Simulation summary

Task: estimate the DFT-r2SCAN result for La2RhGa3 (space group Cm, #8).
Answer: Fermi-level DOS projected onto La 5d orbitals (per eV per La atom) 0.79, Fermi-level DOS projected onto La 4f orbitals (per eV per La atom) 0.098, Fermi-level DOS projected onto Rh 4d orbitals (per eV per Rh atom) 0.41, Fermi-level DOS projected onto Ga 4s orbitals (per eV per Ga atom) 0.057 and Fermi-level DOS projected onto Ga 4p orbitals (per eV per Ga atom) 0.38

Task: estimate the DFT-r2SCAN result for LaIrCuGa5 (space group Imm2, #44).
Answer: real relative permittivity (n² − k²) at 633 nm -1.5 and optical dielectric constant (imaginary part, 633 nm) 23

Task: estimate the DFT-r2SCAN result for Ti2NiPtGa2 (space group P-6m2, #187).
Answer: atomic volume 15 Å³/atom

Q: What does DFT-r2SCAN give for La6MgCo2 (space group C2/m, #12)?
A: The DOS at E_F is 0.83 per eV per atom.

Task: estimate the DFT-r2SCAN result for Ba2InGa3Al4 (space group P-4m2, #115).
Answer: plasma energy 3.51 eV, RMS Fermi velocity 7.39 ×10⁵ m/s, figure of merit ρ_0λ 31.9 ×10⁻¹⁶ Ω m², minimum plasma energy ħω_p 1.64 eV, largest intraband plasma frequency 4.14 eV and resistivity–mean free path product along the best axis 23.3 ×10⁻¹⁶ Ω m²

Q: What does DFT-HSE06 give for Sr5RhCl5 (space group C2/m, #12)?
A: The calculated electronic band gap is 0.4 eV.

Q: What does DFT-r2SCAN give for Pd2AsTe (space group P-6m2, #187)?
A: The mean atoms-in-molecules (AIM) charge on Pd is -0.09 e, the mean atoms-in-molecules (AIM) charge on As is 0.07 e and the mean atoms-in-molecules (AIM) charge on Te is 0.12 e.

Task: estimate the DFT-r2SCAN result for Ba2Sr3Ga5Sn (space group P-6m2, #187).
Answer: 5p-projected electron count per Ba site in the occupied bands 5.9, DOS-weighted average of E − E_F over occupied Ba 5p states -14.32 eV, 4s-projected electron count per Ga site in the occupied bands 1.2, DOS-weighted average of E − E_F over occupied Ga 4s states -5.96 eV, 4p-projected electron count per Ga site in the occupied bands 2.6 and DOS-weighted average of E − E_F over occupied Ga 4p states -2.44 eV

Task: estimate the DFT-r2SCAN result for Rb3LaF6 (space group C2/m, #12).
Answer: 2p-projected electron count per F site in the occupied bands 5.7 and normalized first moment of the occupied F 2p projected density of states about the VBM -0.69 eV

Q: What does r2SCAN+U give for Sr3Cr2ZrO9 (space group C2, #5)?
A: The 44 component of the elastic stiffness tensor in Voigt notation is 112 GPa, the 55 component of the elastic stiffness tensor in Voigt notation is 108 GPa, the 66 component of the elastic stiffness tensor in Voigt notation is 107 GPa, the 15 component of the elastic stiffness tensor in Voigt notation is 7.0 GPa, the 25 component of the elastic stiffness tensor in Voigt notation is -1.2 GPa and the 35 component of the elastic stiffness tensor in Voigt notation is 1.5 GPa.

Task: estimate the DFT-r2SCAN result for CeP7 (space group P21/c, #14).
Answer: saturation magnetization 0.036 T

Q: What does DFT-r2SCAN give for Ti2VAl3 (space group Cmmm, #65)?
A: The Fermi-level DOS projected onto Ti 3d orbitals (per eV per Ti atom) is 0.66, the Fermi-level DOS projected onto V 3d orbitals (per eV per V atom) is 0.79 and the Fermi-level DOS projected onto Al 3p orbitals (per eV per Al atom) is 0.16.